Calculated properties

Within HSE, a neutral hydrogen interstitial defect in Zn4HfSnO8 in P2/m, No. 10 (28-site supercell, all Δμ = 0 relative to the elemental phases) (remark: doubtful: it includes the strain energy of another functional's geometry) is found to have a defect formation enthalpy ΔH<sub>f</sub> of 0.9 eV.
Within r²SCAN, a neutral interstitial O atom in trigonal TlGeSbBr<sub>6</sub> in P312, trigonal (pure-element reservoirs, 27-atom supercell) is found to have a defect formation enthalpy ΔH<sub>f</sub> of 2.7 eV.
Within r²SCAN+rVV10, a neutral interstitial C atom in hexagonal Ni<sub>7</sub>Co in P-6m2, hexagonal (in the nickel-rich limit, using a cell of 24 atoms) (remark: doubtful: it includes the strain energy of another functional's geometry) is found to have a defect formation enthalpy ΔH<sub>f</sub> of 0.9 eV.
A neutral interstitial B atom in orthorhombic CuSr in Pnma, orthorhombic (in the copper-rich limit, using a cell of 32 atoms) was studied in GGA-PBEsol, where its defect formation enthalpy ΔH<sub>f</sub> equals 1.4 eV.
Within r²SCAN, a neutral P vacancy (site 1 of 2) in orthorhombic Al<sub>4</sub>NP<sub>2</sub>As in Pmm2, orthorhombic (pure-element reservoirs, 32-atom supercell) is found to have a defect formation enthalpy ΔH<sub>f</sub> of 4.1 eV.
Neutral Se on the Rh site in rhombohedral RhNaSe<sub>2</sub> in R-3m, rhombohedral (pure-element reservoirs, 28-atom supercell) was studied in HSE (remark: doubtful: it includes the strain energy of another functional's geometry), where its defect formation enthalpy ΔH<sub>f</sub> equals 3.5 eV.
A neutral In vacancy (next to 4 In and 8 Ti) in Ti4AgIn3 in I4/mmm (32-atom cell, from the pure elements) was studied in r²SCAN+SOC (remark: doubtful: it includes the strain energy of another functional's geometry), where its defect formation enthalpy ΔH<sub>f</sub> equals 2.4 eV.
Within r²SCAN, neutral Ni on the Ti site in tetragonal NiWTi<sub>2</sub> in P4/mmm, tetragonal (pure-element reservoirs, 32-atom supercell) is found to have a defect formation enthalpy ΔH<sub>f</sub> of 1.0 eV.
Within r²SCAN, neutral interstitial Sc in tetragonal BiNi<sub>2</sub>Sc<sub>5</sub> in I4/mcm, tetragonal (pure-element reservoirs, 32-atom supercell) is found to have a defect formation enthalpy ΔH<sub>f</sub> of 2.2 eV.
Within r²SCAN, a neutral Ba vacancy (11-fold site) in Ba2SiSSe3 in P21/m (28-atom cell, from the pure elements) is found to have a defect formation enthalpy ΔH<sub>f</sub> of 7.4 eV.
Within N12, neutral interstitial S in tetragonal GaHfS in P4/nmm, tetragonal (pure-element reservoirs, 48-atom supercell) (remark: doubtful: it includes the strain energy of another functional's geometry) is found to have a defect formation enthalpy ΔH<sub>f</sub> of 0.9 eV.
Within r²SCAN, neutral Al on the Zn site (12-fold site) in monoclinic AlZn<sub>2</sub>Au<sub>2</sub> in P2/c, monoclinic (pure-element reservoirs, 30-atom supercell) is found to have a defect formation enthalpy ΔH<sub>f</sub> of -0.4 eV.
Neutral Se on the Te site in trigonal PtTiSe<sub>3</sub>Te in P3m1, trigonal (pure-element reservoirs, 24-atom supercell) was studied in vdW-DF (remark: doubtful: it includes the strain energy of another functional's geometry), where its defect formation enthalpy ΔH<sub>f</sub> equals -0.5 eV.
A neutral Nb vacancy in NbW in P4/nmm (32-atom cell, W-rich) was studied in r²SCAN+SOC (remark: doubtful: it includes the strain energy of another functional's geometry), where its defect formation enthalpy ΔH<sub>f</sub> equals 3.9 eV.
Within r²SCAN, a neutral Ni vacancy (site 1 of 2) in tetragonal CuNi<sub>2</sub>Co in I-4m2, tetragonal (pure-element reservoirs, 36-atom supercell) is found to have a defect formation enthalpy ΔH<sub>f</sub> of 1.5 eV.
Neutral interstitial Mg in cubic MgRbCl<sub>3</sub> (pure-element reservoirs, 40-atom supercell) was studied in r²SCAN, where its defect formation enthalpy ΔH<sub>f</sub> equals 4.4 eV.
A neutral Ta vacancy (site 1 of 2) in Ta3Nb2C5 in Immm (50-atom cell, from the pure elements) was studied in HSE (remark: doubtful: it includes the strain energy of another functional's geometry), where its defect formation enthalpy ΔH<sub>f</sub> equals 4.4 eV.
Within PET-OMat-S (machine-learned potential), a neutral As vacancy (next to 4 Ga) in triclinic Ga<sub>3</sub>BNAs<sub>3</sub> in P1, triclinic (pure-element reservoirs, 32-atom supercell) is found to have a defect formation enthalpy ΔH<sub>f</sub> of 0.7 eV.
Within GGA-PBEsol, a neutral Al vacancy in InGa3AlN5 in Imm2 (50-atom cell, from the pure elements) is found to have a defect formation enthalpy ΔH<sub>f</sub> of 9.3 eV.
A neutral In interstitial in Ag9In2Ga in P4/mmm (24-atom cell, from the pure elements) was studied in SCAN+rVV10 (remark: doubtful: it includes the strain energy of another functional's geometry), where its defect formation enthalpy ΔH<sub>f</sub> equals 2.7 eV.
Within r²SCAN+SOC, a neutral Ta-on-Ge antisite (site 1 of 4) in Ta9VGe6 in Amm2 (32-atom cell, from the pure elements) (remark: doubtful: it includes the strain energy of another functional's geometry) is found to have a defect formation enthalpy ΔH<sub>f</sub> of 2.2 eV.
Within MS0, a neutral Ag vacancy in CaAgF4 in C2/c (24-atom cell, from the pure elements) (remark: doubtful: it includes the strain energy of another functional's geometry) is found to have a defect formation enthalpy ΔH<sub>f</sub> of 1.9 eV.
Within GGA-PBEsol, a neutral interstitial B atom in rhombohedral GaMg<sub>2</sub> in R32, rhombohedral (in the gallium-rich limit, using a cell of 24 atoms) (remark: doubtful) is found to have a defect formation enthalpy ΔH<sub>f</sub> of 1.3 eV.
Within MACE-MPA-0 (machine-learned potential), neutral Ir on the Sc site in tetragonal Ir<sub>4</sub>ScY<sub>3</sub> in P4/mmm, tetragonal (pure-element reservoirs, 32-atom supercell) is found to have a defect formation enthalpy ΔH<sub>f</sub> of 3.5 eV.
Within r²SCAN+D3(BJ)-ATM, a neutral Te-on-S antisite (site 1 of 5) in Hf3ZrS5Te3 in P3m1 (48-atom cell, from the pure elements) (remark: doubtful: it includes the strain energy of another functional's geometry) is found to have a defect formation enthalpy ΔH<sub>f</sub> of 1.4 eV.
Within HSE06+D3(BJ), a neutral Mo vacancy (next to 6 Se) in monoclinic ordered W<sub>0.25</sub>Mo<sub>0.75</sub>Se<sub>1.75</sub>Te<sub>0.25</sub> in Pm, monoclinic (pure-element reservoirs, 24-atom supercell) (remark: doubtful: it includes the strain energy of another functional's geometry) is found to have a defect formation enthalpy ΔH<sub>f</sub> of 5.8 eV.
Within PET-OMat-S (machine-learned potential), neutral Te on the Si site in rhombohedral Y<sub>8</sub>Si<sub>3</sub>PTe<sub>4</sub> in R-3m, rhombohedral (pure-element reservoirs, 32-atom supercell) is found to have a defect formation enthalpy ΔH<sub>f</sub> of -1.2 eV.
A neutral interstitial F atom in monoclinic AsS in C2/m, monoclinic (in the arsenic-rich limit, using a cell of 36 atoms) was studied in OFR2 (remark: doubtful: it includes the strain energy of another functional's geometry), where its defect formation enthalpy ΔH<sub>f</sub> equals -2.4 eV.
Within TM, neutral Al on the Au site (5-fold site) in tetragonal Al<sub>4</sub>Au<sub>3</sub>IrLa<sub>2</sub> in P-4m2, tetragonal (pure-element reservoirs, 30-atom supercell) (remark: doubtful: it includes the strain energy of another functional's geometry) is found to have a defect formation enthalpy ΔH<sub>f</sub> of 0.8 eV.
Within r²SCAN+rVV10, a neutral Ge vacancy (site 2 of 2) in monoclinic ordered Ge<sub>0.1875</sub>Si<sub>0.8125</sub> in C2, monoclinic (in the germanium-rich limit, using a cell of 48 atoms) is found to have a defect formation enthalpy ΔH<sub>f</sub> of 3.9 eV.
Neutral Pd on the Bi site (site 2 of 3) in tetragonal Bi<sub>4</sub>Pd<sub>3</sub>CaBa<sub>2</sub> in P-4m2, tetragonal (pure-element reservoirs, 30-atom supercell) was studied in GGA-PBEsol, where its defect formation enthalpy ΔH<sub>f</sub> equals 1.1 eV.
Neutral interstitial F in monoclinic Pd<sub>2</sub>CsF<sub>5</sub> in C2/m, monoclinic (pure-element reservoirs, 32-atom supercell) was studied in GGA-PBEsol (remark: doubtful: it relaxed to a cell whose proportions differ from the given one's by over 8%), where its defect formation enthalpy ΔH<sub>f</sub> equals -1.3 eV.